Calculated properties

HSE predicts that cobalt incorporated on the silicon sublattice in β-carborundum (3C polytype, charge 0, spin 1/2, about Cs symmetry, nucleus: Si with 4 C at 1.88 to 1.90 Å, 3.08 Å from the atom with the most spin, mean of 2 alike, the higher in isotropic coupling's size of 2 such) (remark: the isotropic part lacks core polarization) has an eigenvalue of A(²⁹Si) closest to zero of -10.1 MHz, a ²⁹Si A-tensor principal component of second-largest magnitude of -11.1 MHz and a ²⁹Si HF tensor principal value Aii (largest in magnitude) of -13.0 MHz. HSE gives a calcium interstitial defect in diamond cubic elemental silicon [Fd-3m, No. 227] (charge 0, spin 1, about C3v symmetry, nucleus: Si with 4 Si at 2.35 to 2.36 Å, 5.97 Å from the atom with the most spin, mean of 6 alike) (remark: probably depends on the cell's size; the isotropic part lacks core polarization) an eigenvalue of A(²⁹Si) closest to zero of -10.1 MHz, a ²⁹Si A-tensor principal component of second-largest magnitude of -10.2 MHz and a ²⁹Si HF tensor principal value Aii (largest in magnitude) of -10.8 MHz.